DFT results

crystal	space group	system	method	remark	result
TiNbSe4	P2/m	+2% biaxial strain in the (001) plane	GFN1-xTB (tight binding)	doubtful: it relaxed to a cell whose proportions differ from the given one's by over 8%	density of states within about 0.2 eV of the Fermi level 1.462 states/eV per atom; energy relative to the unstrained cell 3.734 meV/atom; mean in-plane stress, positive in tension 1.392 GPa
MnPb2	No. 140	-	r2SCAN	-	density of states within about 0.2 eV of the Fermi level 0.517 states/eV per atom; largest spin moment on one atom 4.198 μB
Sr2IrRhIn4	No. 38	-	HSEsol	-	density of states within about 0.2 eV of the Fermi level 0.405 states/eV per atom
Ga2AlN2P	No. 156	-	LDA	-	density of states within about 0.2 eV of the Fermi level 0.085 states/eV per atom
HfZrCSi	Pmn21	-	v2-sregTM	-	density of states within about 0.2 eV of the Fermi level 0.473 states/eV per atom
Zr2As	No. 139	at 8 GPa	r2SCAN	-	density of states within about 0.2 eV of the Fermi level 0.528 states/eV per atom
TaAg2Ga3	No. 99	-	optB88-vdW	doubtful	density of states within about 0.2 eV of the Fermi level 0.450 states/eV per atom
VWCN	P3m1	+1.6% uniaxial strain along [11-20]	vdW-DF-cx	-	density of states within about 0.2 eV of the Fermi level 0.226 states/eV per atom; mean Fermi velocity 2.692 10⁵ m/s; energy relative to the unstrained cell 4.220 meV/atom; uniaxial stress, positive in tension 8.952 GPa
Au3AsTe4	No. 121	+2.25% biaxial strain in the (001) plane, other dimensions held	LDA	-	density of states within about 0.2 eV of the Fermi level 0.536 states/eV per atom
ordered In0.5Ga0.5As0.5Sb0.5	No. 99	+1.5% biaxial strain in the (001) plane	LDA	-	density of states within about 0.2 eV of the Fermi level 0.381 states/eV per atom; mean Fermi velocity 7.879 10⁵ m/s; energy relative to the unstrained cell 3.346 meV/atom; mean in-plane stress, positive in tension 1.450 GPa
CaSc2Ni3	P4/mmm	-	TM	-	density of states within about 0.2 eV of the Fermi level 0.691 states/eV per atom
Y2PdAl6	No. 164	-	OFR2	-	density of states within about 0.2 eV of the Fermi level 0.463 states/eV per atom
HfNiSi2	No. 129	-	HSE06	-	density of states within about 0.2 eV of the Fermi level 0.394 states/eV per atom; shear modulus (Hill average) 91.41 GPa; Young's modulus (Hill average) 226.9 GPa; elastic constant C11 248.2 GPa; elastic constant C12 93.66 GPa; elastic constant C13 106.7 GPa
CuNiP	No. 216	-	HSE06	-	density of states within about 0.2 eV of the Fermi level 0.415 states/eV per atom; mean Fermi velocity 8.923 10⁵ m/s
3R-NbS2	No. 160	+2.25% shear strain between [11-20] and [1-100]	LDA (VWN)	-	density of states within about 0.2 eV of the Fermi level 0.932 states/eV per atom; mean Fermi velocity 2.302 10⁵ m/s
RuCu2	No. 71	-	WC	-	density of states within about 0.2 eV of the Fermi level 1.018 states/eV per atom; mean Fermi velocity 3.691 10⁵ m/s; Drude plasma energy (mean over directions) 6.345 eV; resistivity times mean free path, ρλ (mean over directions) 5.850 10⁻¹⁶ Ω m²